First-principles data

Within DFT (r2SCAN), scandium nickel iridium germanide (Sc₂Ni₃IrGe₄) in P4̄m2 is found to have an incompressibility of 153 GPa. the Y-Mg-Al compound Y₄MgAl₃ in P4/mmm was studied in DFT (r2SCAN), where its incompressibility equals 61 GPa. Within r2SCAN+rVV10, rhodium pentafluoride in C2/c is found to have an incompressibility of 27 GPa. SiH₃I in P2₁/c was studied in r2SCAN+rVV10, where its incompressibility equals 8 GPa. the La-Cu-Au compound La₃Cu₄Au₂ in C2/m was studied in DFT (r2SCAN), where its incompressibility equals 78 GPa. Within r2SCAN+rVV10, the Ba-Rh-Bi compound BaRhBi₃ in I4mm is found to have an incompressibility of 62 GPa. the Hf-Zr-Cu-In compound HfZrCuIn in P4mm was studied in DFT (r2SCAN), where its incompressibility equals 115 GPa. Within r2SCAN+rVV10, ZnSnAs2 in R3m is found to have an incompressibility of 62 GPa. Within r2SCAN+rVV10, C₃H₁₂Li₂N₆O₇S in C2/c is found to have an incompressibility of 28 GPa. Within r2SCAN+rVV10, chromium titanium telluride (CrTi₃Te₈) in R3̄m is found to have an incompressibility of 29 GPa. Na4UO2(CO3)3 in Cc was studied in DFT (r2SCAN), where its incompressibility equals 44 GPa. the Y-Co-Ga compound YCo₃Ga₂ in Cmmm was studied in DFT (r2SCAN), where its incompressibility equals 117 GPa. Within DFT (r2SCAN), the Mg-Pd-Ga compound Mg₂Pd₃Ga in P3̄m1 is found to have an incompressibility of 124 GPa. CaCr2(PO4)2 in P-1 was studied in r2SCAN+U, where its incompressibility equals 82 GPa. the Sr-Co-Ga compound SrCo₂Ga₂ in I4/mmm was studied in DFT (r2SCAN), where its incompressibility equals 56 GPa. elpasolite-type (NH₄)₂NaGaF₆ was studied in DFT (r2SCAN), where its incompressibility equals 45 GPa. C14H11N3S2 in P-1 was studied in r2SCAN+rVV10, where its incompressibility equals 15 GPa. hafnium telluride (HfTe) in Pnma was studied in DFT (r2SCAN), where its incompressibility equals 97 GPa. the V-Ru-Zn compound V₄Ru₅Zn in P4/mmm was studied in DFT (r2SCAN), where its incompressibility equals 244 GPa. Within DFT (r2SCAN), Sc5As2P2 in Cmce is found to have an incompressibility of 92 GPa. cesium rubidium oxide (Cs₁₁RbO₃) in Pmn2₁ was studied in r2SCAN+rVV10, where its incompressibility equals 2 GPa. Within DFT (r2SCAN), the Pd-Pt-In compound Pd₂Pt₂In in C2/c is found to have an incompressibility of 194 GPa. Within DFT (r2SCAN), molybdenum aluminum silicide (Mo₁₂Al₃Si) in Pmmm is found to have an incompressibility of 242 GPa. Within r2SCAN+rVV10, C10H20N4O4S in P-1 is found to have an incompressibility of 22 GPa.